compound; space group; case; functional; mean transverse strain [%]
trigonal intermetallic Fe₈PtNi₃; P-3m1, No. 164; +0.75% uniaxial strain along [0001]; GGA-PBEsol; -0.190
Co5Pd; R32; -2% uniaxial strain along [1-100]; GGA-PBEsol; 0.632
chalcopyrite magnesium silicon nitride; I-42d, No. 122; +1.6% uniaxial strain along [001]; GGA-PBE; -0.599
tetragonal intermetallic MnCoNi₆; P4/mmm, No. 123; -1.5% uniaxial strain along [001]; GGA-PBE; 0.564
tetragonal Ni₃IrGe₂Si₂; I4mm, No. 107; -2% uniaxial strain along [110]; GGA-PBE; 0.929
trigonal MoVS₂Te₂; P3m1, No. 156; -0.75% uniaxial strain along [1-100]; PBE+D3(BJ); 0.158
hexagonal intermetallic AlSn; P-6m2, No. 187; -4.5% uniaxial strain along [0001]; GGA-PBE; 1.203
rhombohedral lanthanum iron aluminum oxide La₂FeAlO₆; R-3, No. 148; -1.2% uniaxial strain along [1-100]; GGA-PBEsol; -0.294